Computed values

SnGeO4 (P2/c, No. 13), neutral interstitial H (H_i), 24-atom supercell | r2SCAN | largest host-atom relaxation distance 0.164 Å
theta-tantalum nitride (P-6m2, No. 187), neutral N interstitial (N_i), 36-atom supercell | PBE | largest host-atom relaxation distance 0.634 Å
Ti2CSn MAX phase (P63/mmc), neutral H interstitial, 32-atom cell | PBE | largest host-atom relaxation distance 0.135 Å
CoNi3Si8 (Pm-3m, No. 221), neutral Co interstitial (Co_i), 24-atom supercell | PBE | largest host-atom relaxation distance 2.663 Å
Nb2S3Te (Pmn2_1, No. 31), neutral interstitial H (H_i), 24-atom supercell | PBE+D3(BJ) | largest host-atom relaxation distance 0.146 Å
TaSiAs (P4/nmm, No. 129), neutral interstitial O (O_i), 24-atom supercell | PBEsol | largest host-atom relaxation distance 0.390 Å
NiAs-type PtSb (P6_3/mmc, No. 194), neutral Sb interstitial (Sb_i), 32-atom supercell | PBE | largest host-atom relaxation distance 2.191 Å
NaLiCr2O4 (P-1, No. 2), neutral interstitial N (N_i), 32-atom supercell | PBE | largest host-atom relaxation distance 1.018 Å
vacancy-ordered double perovskite Rb2SnBr6 (Fm-3m), neutral Br interstitial, 36-atom cell | PBE (remark: doubtful: the cell's symmetry or starting geometry may have kept it from a lower structure) | largest host-atom relaxation distance 0.085 Å
yttrium oxide (R-3c, No. 167), neutral interstitial H (H_i), 30-atom supercell | PBE | largest host-atom relaxation distance 0.093 Å
θ-alumina, neutral O interstitial (O_i), 60-atom supercell | PBE | largest host-atom relaxation distance 0.329 Å
YScInN3 (P3m1, No. 156), neutral N interstitial (N_i), 24-atom supercell | PBEsol | largest host-atom relaxation distance 0.633 Å
RuCoNi2Si8 (P4/mmm, No. 123), neutral Si interstitial (Si_i), 24-atom supercell | PBE | largest host-atom relaxation distance 0.397 Å
2H-molybdenum diselenide (P6_3/mmc, No. 194), neutral Mo interstitial (Mo_i), 24-atom supercell | rev-vdW-DF2 | largest host-atom relaxation distance 0.161 Å
Hf2Ti4C3N3 (P1, No. 1), neutral interstitial H (H_i), 24-atom supercell | r2SCAN | largest host-atom relaxation distance 0.099 Å
HfSSe (P3m1, No. 156), neutral interstitial Cu (Cu_i), 36-atom supercell | PBE+D3(BJ) | largest host-atom relaxation distance 0.035 Å
Hf2NP (R-3m, No. 166), neutral Hf interstitial (Hf_i), 28-atom supercell | PBE | largest host-atom relaxation distance 0.584 Å
MgCu2-type SrAl2 (Fd-3m, No. 227), neutral Al interstitial (Al_i), 24-atom supercell | PBEsol | largest host-atom relaxation distance 0.638 Å
trigonal Se (P3221), neutral H interstitial, 27-atom cell | PBE+D3(BJ) | largest host-atom relaxation distance 0.294 Å
Sb4Te5Se (P1), neutral Te interstitial, 30-atom cell | PBEsol | largest host-atom relaxation distance 1.415 Å
NiCo2Si6 (P-3m1, No. 164), neutral interstitial O (O_i), 36-atom supercell | PBEsol | largest host-atom relaxation distance 0.359 Å
tungsten mononitride (P-3m1, No. 164), neutral interstitial H (H_i), 36-atom supercell | PBEsol | largest host-atom relaxation distance 0.085 Å
RbLaAu4O8 (I-4, No. 82), neutral Au interstitial (Au_i), 28-atom supercell | PBEsol | largest host-atom relaxation distance 0.835 Å
Ga4PSb3 (Amm2), neutral H interstitial, 32-atom cell | PBEsol | largest host-atom relaxation distance 0.604 Å
PbGeSi14 (P-42m, No. 111), neutral Si interstitial (Si_i), 32-atom supercell | PBEsol | largest host-atom relaxation distance 2.254 Å
Zr3CN (R3c, No. 161), neutral N interstitial (N_i), 30-atom supercell | r2SCAN | largest host-atom relaxation distance 0.138 Å
AgAlSb4O12 (P2/m, No. 10), neutral interstitial F (F_i), 36-atom supercell | PBE | largest host-atom relaxation distance 0.779 Å
δ-molybdenum mononitride (P6_3mc, No. 186), neutral N interstitial (N_i), 32-atom supercell | PBE | largest host-atom relaxation distance 0.350 Å
Hf2ZrS4Se2 (C2/m), neutral Hf interstitial, 27-atom cell | r2SCAN+D3(BJ) | largest host-atom relaxation distance 0.125 Å
tetragonal zirconium oxysulfide (P4/nmm, No. 129), neutral O interstitial (O_i), 24-atom supercell | r2SCAN | largest host-atom relaxation distance 0.493 Å
Co4GeSi3 (R3, No. 146), neutral interstitial N (N_i), 32-atom supercell | PBEsol (remark: doubtful) | largest host-atom relaxation distance 0.321 Å
TiIrO4 (Cmmm, No. 65), neutral interstitial H (H_i), 24-atom supercell | PBEsol | largest host-atom relaxation distance 0.240 Å